First-principles data

Within DFT (LDA), CsPbCl3 (Pnma) is found to have a heat of formation of -1.7 eV atom⁻¹.

Sn2Ge6TeSSe6 (Cm) was studied in rVV10, where its heat of formation equals -0.3 eV atom⁻¹.

Sc2AlInGa2N6 (C2) was studied in SevenNet-l3i5 (machine-learned potential), where its heat of formation equals -0.8 eV atom⁻¹.

Within MACE-MPA-0 (machine-learned potential), TaSiC2 (P6_3mc) is found to have a heat of formation of 0.0 eV atom⁻¹.

A freestanding sheet of Hg2PI (R3m) (1L nanosheet) was studied in PBE+D3(BJ), where its heat of formation equals 0.0 eV atom⁻¹.

Cd2SeTe (P3m1) was studied in PET-OMAD-S (machine-learned potential), where its heat of formation equals -0.5 eV atom⁻¹.

Within MACE-MPA-0 (machine-learned potential), a sheet of 3R-WS2 (R3m) (1 layer) (remark: doubtful: it includes the strain energy of another functional's geometry) is found to have a heat of formation of -0.8 eV atom⁻¹.

Within DFT (LDA), Ga3Al2As2Sb3 (Cm) (remark: doubtful: it includes the strain energy of another functional's geometry) is found to have a heat of formation of -0.2 eV atom⁻¹.

A freestanding sheet of SnSi2C3 (Imm2) (1L nanosheet) was studied in PET-MAD-S 1.6 (machine-learned potential) (remark: doubtful: it includes the strain energy of another functional's geometry), where its heat of formation equals 0.6 eV atom⁻¹.

GaAl5As6 (Pmm2) was studied in PET-MAD-S 1.6 (machine-learned potential), where its heat of formation equals -0.6 eV atom⁻¹.

Hf2SiGeO8 (Immm) was studied in MACE-MPA-0 (machine-learned potential), where its heat of formation equals -2.9 eV atom⁻¹.

Within DFT (PBE), BaSr4Al9 (R-3m) is found to have a heat of formation of -0.3 eV atom⁻¹.

Within DFT (PBEsol), GeSiO4 (P321) is found to have a heat of formation of -2.3 eV atom⁻¹.

Within DFT (PBE), TiMoN2 (P-3m1) (remark: doubtful: it includes the strain energy of another functional's geometry) is found to have a heat of formation of -1.0 eV atom⁻¹.

Ti3CrFe4S8 (P-3m1) was studied in RPBE (remark: doubtful: it includes the strain energy of another functional's geometry), where its heat of formation equals -0.8 eV atom⁻¹.

VSnS2Se2 (Pm) was studied in DFT (LDA) (remark: doubtful: it includes the strain energy of another functional's geometry), where its heat of formation equals -0.6 eV atom⁻¹.

Within PET-OMat-S (machine-learned potential), MnZnTe2 (R3m) (remark: not the ground state) is found to have a heat of formation of -0.3 eV atom⁻¹.

CoNiO4 (P2/m) was studied in DFT (LDA) (remark: doubtful: it includes the strain energy of another functional's geometry), where its heat of formation equals -1.1 eV atom⁻¹.

Within PBE+D3(BJ), TaS2 (R-3m) is found to have a heat of formation of -1.1 eV atom⁻¹. Measurements on TaS2 (phase not stated) find a formation enthalpy of -84.6 kcal/mol, or -1.22 eV/atom (298 K).

CSi5 (C2/m) was studied in DFT (PBE), where its heat of formation equals 0.2 eV atom⁻¹.

Within DFT (PBEsol), In2AlGa5As8 (Cm) is found to have a heat of formation of -0.3 eV atom⁻¹.

CaMnZn2 (P4/nmm) was studied in DFT (PBEsol), where its heat of formation equals 0.2 eV atom⁻¹.

Within DFT (PBE), YInAlN3 (Cm) is found to have a heat of formation of -0.8 eV atom⁻¹.

AlWCN (P3m1) was studied in DFT (PBE), where its heat of formation equals -0.2 eV atom⁻¹.

MgCdZnO3 (Cm) was studied in BLYP (remark: doubtful: it includes the strain energy of another functional's geometry), where its heat of formation equals -2.0 eV atom⁻¹.

In2AlAs2Sb (P3m1) was studied in DFT (LDA), where its heat of formation equals -0.2 eV atom⁻¹.

Within PET-OMAD-S+D3(BJ) (machine-learned potential), a freestanding sheet of HfZr3S12 is found to have a heat of formation of -1.4 eV atom⁻¹.

W2MoSi6 (C2/m) was studied in DFT (PBE) (remark: doubtful: it includes the strain energy of another functional's geometry), where its heat of formation equals -0.4 eV atom⁻¹.

Co3NiB2 (Cmmm) was studied in DFT (r2SCAN) (remark: doubtful: it includes the strain energy of another functional's geometry), where its heat of formation equals -0.2 eV atom⁻¹.

Within DFT (r2SCAN), In5P2AsSb2 (Cm) is found to have a heat of formation of -0.3 eV atom⁻¹.

Within WC, Zr3CN2 (Immm) (remark: doubtful: it includes the strain energy of another functional's geometry) is found to have a heat of formation of -1.7 eV atom⁻¹.

A freestanding sheet of SnPS3 (R-3) (1L nanosheet) was studied in PBE+D2 (remark: doubtful: it includes the strain energy of another functional's geometry), where its heat of formation equals -0.4 eV atom⁻¹.